Calculated properties

vdW-DF-cx gives tetragonal SrVCoP2 (I-4m2) a mean density of states in a window of roughly ±0.2 eV centred on EF of 0.844 states/eV per atom, a spin polarisation of the electronic states near the Fermi level of 27.00 % and a maximum spin magnetic moment on a single atom of 0.425 μ_B.

DFT-HSE06 gives the (100) surface of Y2RhAl4Ge2 (I4/mmm) (8.3 Å film) an E_vac − EF of 4.01 eV.

r²SCAN+rVV10 gives the (100) face of tetragonal BeCd3S4 (I-42m) (8.4 Å film) a specific surface energy of 1.32 J m⁻².

DFT-PBEsol gives tetragonal In4AlP5 (I-4m2) (remark: doubtful) a ⟨ε∞⟩ of 10.76 and a zero-frequency electronic refractive index (directional average) of 3.281.

DFT-PBEsol gives P substituting for S in a sheet of GdSI (1 in 12) a total spin moment ms of the cell of 83 μ_B and a maximum spin magnetic moment on a single atom of 6.920 μ_B.

AM05 predicts that the (111) face of cubic Pd2P (Fm-3m) (16.3 Å film) has an E_vac − EF of 4.26 eV.

r²SCAN+SOC predicts that Cd substituting for Ti in L12 TiPt3 (Pm-3m) (1 in 8) (remark: doubtful) has a mean density of states in a window of roughly ±0.4 eV centred on EF of 0.397 states/eV per atom.

DFT-PBEsol predicts that a (100) film of Mn2Ga5 (about 9 Å thick, with Al for the outermost Ga) has a mean density of states in a window of roughly ±0.2 eV centred on EF of 0.508 states/eV per atom, a spin polarisation of the electronic states near the Fermi level of -32.08 % and a maximum spin magnetic moment on a single atom of 2.792 μ_B.

DFT-HSE06 predicts that the (0001) face of rhombohedral Pd3Zn2Al2 (R-3m) (20.4 Å film) has an E_vac − EF of 4.21 eV.

DFT-PBEsol predicts that a neutral vacant Ru site (site 3 of 4) in tetragonal Ru4IrNiAl6 (P4mm) (48-atom cell, from the pure elements) (remark: doubtful) has a formation energy of 1.43 eV.

vdW-DF2 gives the (100) surface of KBa2BiO5 (Immm) (8.6 Å film) an ionization potential of 3.88 eV.

DFT-HSE06 gives NbV2Cr (C2/m) a volume of 13.9 Å3/atom.

r²SCAN+D3(BJ)-ATM predicts that the (110) surface of V3AsN (Cmcm) (5.9 Å film) has a mean density of states in a window of roughly ±0.2 eV centred on EF of 0.751 states/eV per atom.

DFT-r2SCAN predicts that the (100) face of tetragonal NbNi2Si2 (I4/mmm) (5.4 Å film) has a computed band gap of 0.00 eV.

PET-MAD-S 1.6 (machine-learned potential) gives the (110) face of tetragonal RhPdZnAl (P4mm) (10.7 Å film) a specific surface energy of 1.67 J m⁻².

DFT-r2SCAN gives P substituting for O (3-fold site) in RbH3O2 (Cc) (1 in 12) a total spin moment ms of the cell of 1 μ_B and a maximum spin magnetic moment on a single atom of 0.372 μ_B.

optB88-vdW gives the neutral Nb self-interstitial in cubic Ti3NbN (Pm-3m) (35-atom cell, from the pure elements) (remark: doubtful: it includes the strain energy of another functional's geometry) a formation energy of 4.61 eV.

DFT-r2SCAN gives phi-AgIn2 (I4/mcm) (remark: doubtful: the k-mesh, or the interpolation on it, may be too coarse) a cell parameter a of 6.853 Å and a unit-cell edge length c of 5.735 Å. In experiments on it, a = 6.883, c = 5.615 Å (CuAl2 type).

r²SCAN+rVV10 predicts that the (11-20) face of rhombohedral La4Te3S (R-3m) (4.4 Å film) (remark: doubtful) has a mean density of states in a window of roughly ±0.2 eV centred on EF of 0.984 states/eV per atom.

PET-OMAD-S+D3(BJ) (machine-learned potential) predicts that the (100) face of orthorhombic In4GaN5 (Imm2) (3.4 Å film) has a specific surface energy of 1.55 J m⁻².

r²SCAN+SOC predicts that a Re dopant on a Si site in fluorite-type CoSi2 (Fm-3m) (1 in 16) has a substitutional energy of 0.72 eV.

r²SCAN+rVV10 gives a Ba dopant on a Cs site in tetragonal CsK2CoO2 (I4/mmm) (1 in 5) (remark: doubtful) a total spin moment ms of the cell of 9.002 μ_B.

v2-sregTM gives a (100) film of La2AgSn2 (about 8 Å thick (on the ordered crystal's own axes), with Y for the outermost La) a mean density of states in a window of roughly ±0.2 eV centred on EF of 0.675 states/eV per atom.

r²SCAN+SOC gives the neutral Hf self-interstitial in hexagonal Hf5Pt3 (P63/mcm) (32-atom cell, Hf-rich) (remark: doubtful: it includes the strain energy of another functional's geometry) a formation energy of 3.39 eV.

DFT-PBEsol predicts that monoclinic V5Pd7 (C2/m) has a mean density of states in a window of roughly ±0.4 eV centred on EF of 0.989 states/eV per atom.

HISS gives the (110) face of half-Heusler ZrRuSb (15.5 Å film) a computed band gap of 0.00 eV.

DFT-r2SCAN predicts that a Mn dopant on a Ni site in monoclinic FeNiSe4 (C2/m) (1 in 6) has a mean density of states in a window of roughly ±0.4 eV centred on EF of 0.528 states/eV per atom, a spin polarisation of the electronic states near the Fermi level of -10.24 %, a total spin moment ms of the cell of 16.45 μ_B and a maximum spin magnetic moment on a single atom of 3.281 μ_B.

DFT (LDA) gives a thin film exposing the (100) face of InGaN2 (about 8 Å thick ({11-20} on the underlying hexagonal axes)) an ionization potential of 5.76 eV.

DFT-HSE06 predicts that tetragonal MgRh4Zn2Ge (P4/mmm) has a mean density of states in a window of roughly ±0.4 eV centred on EF of 0.253 states/eV per atom.

rev-vdW-DF2 predicts that tetragonal Ga2SeS4 (I4/m) has a computed band gap of 2.12 eV.

DFT-r2SCAN gives tetragonal V6WMo (P4/mmm) a mean density of states in a window of roughly ±0.4 eV centred on EF of 1.351 states/eV per atom.

DFT-HSE06 predicts that the (001) face of monoclinic Sr2CuGe2 (C2/m) (9.9 Å film) (remark: doubtful: it includes the strain energy of another functional's geometry) has a specific surface energy of 0.86 J m⁻².